At the r2SCAN+rVV10 level, non-crystalline InSnOx (In:Sn = 70:30) (remark: a learned potential made the glass) shows an electronic contribution to the dielectric constant of 4.41 and a static dielectric constant ε0 of 15.8.

At the r2SCAN+rVV10 level, non-crystalline Ti₀.₅Hf₀.₃La₀.₂O₁.₉ (remark: a learned potential made the glass; this method failed its lab check; its conductivities tend to be low) shows a harmonic (Allen-Feldman) thermal conductivity at 600 K of 1.03 W m⁻¹ K⁻¹.

At the r2SCAN+rVV10 level, non-crystalline Se₀.₄₆Te₀.₂₆As₀.₂In₀.₀₈ (remark: a learned potential made the glass) shows a cv (harmonic, 500 K) of 0.263 J/(g K) and a cv (harmonic, 600 K) of 0.264 J/(g K).

According to r2SCAN+rVV10, amorphous Al42Y32Hf26 oxynitride with 35% N (remark: a learned potential made the glass) has an amorphous limit of thermal conductivity (Cahill–Pohl) at 300 K of 1.0 W m⁻¹ K⁻¹, a Cahill minimum lattice thermal conductivity κ_min at high temperature of 1.2 W m⁻¹ K⁻¹, a longitudinal speed of sound of 5.70 km s⁻¹ and a shear wave speed of 3.04 km s⁻¹.

At the r2SCAN+rVV10 level, non-crystalline Sn₀.₇₉Ge₀.₁₆Ga₀.₀₅O₁.₉₈ (remark: a learned potential made the glass; this method failed its lab check; its conductivities tend to be low) shows a harmonic (Allen-Feldman) thermal conductivity at 600 K of 0.886 W m⁻¹ K⁻¹.

According to r2SCAN with HSE06's shift, non-crystalline Al₀.₆₄Zr₀.₃Hf₀.₀₆O₁.₆₈ (remark: a learned potential made the glass) has a computed Tauc optical gap of 5.468 eV and an index of refraction (n) for 633 nm light of 1.892.

According to r2SCAN with HSE06's shift, amorphous Sb28Ge24Te26S22 (remark: a learned potential made the glass; this method failed a lab check: Tauc gap, between like materials) has a computed Tauc optical gap of 0.633 eV.

At the r2SCAN+rVV10 level, Al25Hf7.3La6.2O61.5 glass (remark: a learned potential made the glass) shows a density d of 5.25 g/cc.

At the HSE06 level, Li at an interstitial site (Liᵢ) in non-crystalline O-Hf-Si-N (18.2 at.% Hf, 18.2 at.% Si and 18.2 at.% N, balance O) (remark: this method failed its lab check in oxides; a learned potential made the glass; the carrier often lies away from the defect) shows a standard deviation of the thermodynamic transition level ε(+1/0) with respect to the VBM, over sites of 0.24 eV.

According to r2SCAN+rVV10, In19Sn13.1Ge4.4O63.5 glass (remark: a learned potential made the glass; this method failed its lab check; its conductivities tend to be low) has a harmonic (Allen-Feldman) thermal conductivity at 600 K of 0.870 W m⁻¹ K⁻¹.

At the r2SCAN+rVV10 level, non-crystalline Zn₀.₆₇W₀.₂Ge₀.₁₃O₁.₅₃ (remark: a learned potential made the glass) shows a density d of 5.78 g/cc.

According to r2SCAN, Mg on Hf's site in amorphous HfO2 (mean over sites) (remark: the same calculation in HSE06 failed its lab check; a learned potential made the glass) has a (0/−1) acceptor level above the valence band of 1.35 eV, a (−1/−2) double acceptor level above the valence band of 0.67 eV and a (0/−2) transition level above the valence band of 1.01 eV.